Computed values

We ran ωB97M-V//ωB97X-D3(BJ) on the gas-phase dissociation TiH2Cl → TiHCl + H (remark: not checked against measurements) and found that its bond dissociation energy (BDE) at 0 K is 2.49 eV. We ran binary-encounter-Bethe (BEB) theory on Hartree-Fock orbitals with an ωB97M-V threshold on gaseous InMe(NCO) (name: (isocyanato)(methyl)indium) (remark: not checked against measurements) and found that its 50 eV total electron ionisation (EI) cross-section is 10.0 Å², its 70 eV total electron ionisation (EI) cross-section is 10.9 Å², its 100 eV total electron ionisation (EI) cross-section is 10.9 Å², its 200 eV total electron ionisation (EI) cross-section is 9.10 Å², its 500 eV total electron ionisation (EI) cross-section is 5.63 Å² and its 1000 eV total electron ionisation (EI) cross-section is 3.50 Å². We ran PBEsol on rescaled r2SCAN geometries on a suspended 0.61 nm diameter [100]-oriented nanowire of NbP in I4$_{1}$md (6 atoms per unit cell, composition Nb$_{3}$P$_{3}$) and found that its electronic density of states at the Fermi energy, N(E$_{F}$) is 0.656 states/(eV atom). When a Zn atom (bonded to 4 O; to 5 O without the defect; 2.55 Å from the defect) at an O vacancy holding one H (charge -1; as H on metal; the missing O was bonded to 2 In and 1 Zn; nearest metals In at 1.6 Å, In at 1.8 Å, Zn at 2.2 Å, Zn at 2.6 Å and In at 3.4 Å) in low-density a-InGaZnO$_{4}$ (ρ = 5.24 g/cm³) is calculated with LAK on r2SCAN geometries (remark: such values missed their lab check; a learned potential made the glass; metals trap two of the electrons, and in HSE06 such forms are almost never as stable as charge +1), the ⁶⁷Zn NQCC (C_Q) is -21.4 MHz. We ran PBE0-D3(BJ)//ωB97X-D3(BJ) on the gas-phase dissociative electron attachment e⁻ + Ni(EtCp)2 → Ni(EtCp)⁻ + EtCp (remark: not checked against measurements; a ground state's spin is unsure) and found that its thermodynamic threshold (T = 0 K) is 2.79 eV. When H$_{3}$PO$_{4}$-assisted hydrolysis of the Si–O bond in the SiO$_{2}$ cluster model Si(OH)$_{3}$-OSiH$_{3}$ in aqueous solution (explicit solvation by 3 further H2O, 1 mol dm⁻³ etchant, by an associative mechanism) is calculated with ωB97M-V/SMD//B3LYP-D4 (remark: this method missed its lab check), the ΔE(IM3, adduct) relative to separated reactants is 4.2 kJ mol⁻¹, the electronic energy of the fourth transition state (Si–O bond breaking) with respect to the isolated reactants is 7.5 kJ mol⁻¹ and the electronic energy of the product complex relative to the isolated reactants is -34.0 kJ mol⁻¹. We ran HSE06 hybrid DFT on Br at a substitutional site in c-Si and found that its lowest thermodynamically stable charge state is 0.00 e. We ran HSE06+rVV10 on r2SCAN+rVV10 geometries on one Pd atom on free-standing monolayer 1T-HfSe2 with one Se vacancy in the upper face (where it lands from above, in a periodic sheet of 47 atoms) and found that its highest occupied level relative to vacuum on the atom side is -6.21 eV and its lowest unoccupied eigenvalue aligned to the electrostatic vacuum potential on the atom's side is -4.72 eV. We ran binary-encounter-Bethe (BEB) theory on Hartree-Fock orbitals with an ωB97M-V threshold on gaseous ZnCl(Me-amd) (name: chloro(N,N'-dimethylacetamidinato)zinc) (remark: not checked against measurements) and found that its 10 eV total electron ionisation (EI) cross-section is 0.350 Å², its 12 eV total electron ionisation (EI) cross-section is 0.854 Å², its 15 eV total electron ionisation (EI) cross-section is 2.60 Å², its 20 eV total electron ionisation (EI) cross-section is 6.42 Å², its 30 eV total electron ionisation (EI) cross-section is 12.4 Å² and its 50 eV total electron ionisation (EI) cross-section is 17.8 Å². When the first transition state in the aqueous cleavage of the Si-O bond of Si(CH3)2(OH)-OSiH3 (a cluster model of a low-k organosilicate) by acid hydrolysis with H3O⁺ (3 further explicit waters, etchant at 1 mol/L, associative path; at this point: Si-O forms and H transfer) is calculated with ωB97M-V/SMD//B3LYP-D4, the Wiberg bond order between the central Si and the leaving O is 0.47, the q$_{IAO}$(central Si) is 1.65 e, the partial charge on the leaving oxygen from intrinsic atomic orbital analysis is -0.86 e and the Wiberg index for the partially formed Si-O bond is 0.23. When an O atom (in C5MoO5; bonded to C, and to Mo of the surface; O-C 1.25 Å, O-surface Mo 2.17 Å) of reacted Mo(CO)6 (split into C5MoO5 (on Mo and O) and CO (on Mo)) on Mo(110) with half a monolayer of O adsorbed at three-fold hollows in a (2×1) pattern (adsorbed at an areal density of 0.89/nm²) is calculated with PBEsol ΔSCF on r2SCAN+rVV10 geometries (remark: not checked against measurements; other products may be lower), the shift in oxygen 1s binding energy, referred to the vacuum level by adding the adsorbate-free surface's work function, from that of oxygen bonded to carbon in molybdenum hexacarbonyl vapor is -3.55 eV. We ran PBE0-D3(BJ) on the gas-phase reaction CuCl(C2H4) → CuCl + C2H4 and found that its reactant Cu-C distance to the leaving group is 2.012 angstrom, its overall Wiberg-Mayer bond order between the leaving ligand and the rest of the complex is 0.68, its q$_{Bader}$(LG), reactant (LG = leaving group) is 0.05 e and its ΔE$_{elec}$ for dissociation into unrelaxed fragments is 181 kJ mol⁻¹. We ran rev-vdW-DF2 on the splitting of surface-bound Mo(NH$_{3}$)Cl$_{3}$ into surface-bound Mo(NH$_{3}$)Cl$_{2}$ and one chlorine adatom on the (001) face of beta-Mo$_{2}$N terminated by molybdenum and nitrogen (remark: this method puts whole depositions too far uphill) and found that its reaction energy for separately adsorbed reactants and products is -0.24 eV. We ran ωB97M-V//PBE0-D3(BJ) on the gas-phase reaction Ag(hfac)(py) → Ag(hfac) + pyridine (hfac: hexafluoroacetylacetonato, py: pyridine) (remark: not checked against measurements) and found that its bond dissociation enthalpy at 298 K is 111.1 kJ mol⁻¹, its Gibbs energy change on reaction at 298 K and 1 bar is 63 kJ mol⁻¹, its Gibbs energy change on reaction at 500 K and 1 bar is 28 kJ mol⁻¹ and its Gibbs energy change on reaction at 700 K and 1 bar is -8 kJ mol⁻¹. When a single Ir adatom on Cu(110) under 3% of biaxial tension is calculated with transition-state theory on r2SCAN+rVV10 (remark: not checked against measurements; the adatom is metastable, as it's lower once it enters or rearranges the surface; the prefactor is assumed, and may be tenfold off), the exchange rate per path with a surface atom at 25 °C is 3.9e+06 s⁻¹, the exchange rate per path with a surface atom at 100 °C is 5.5e+07 s⁻¹, the exchange rate per path with a surface atom at 250 °C is 1.1e+09 s⁻¹ and the exchange rate per path with a surface atom at 400 °C is 5.9e+09 s⁻¹. When an O atom (bonded to 2 Ga and 1 Zn; 2.46 Å from the defect) at interstitial H (charge -1; as H on metal; nearest metals Ga at 1.7 Å, Ga at 2.0 Å, Ga at 2.5 Å, Zn at 2.9 Å and Ga at 3.1 Å) in amorphous gallium zinc oxide with an atomic Ga:Zn ratio of 5:1 is calculated with LAK on r2SCAN geometries (remark: such values missed their lab check; a learned potential made the glass; usually not the lowest form at this charge), the NQCC C_Q for ¹⁷O is 5.54 MHz.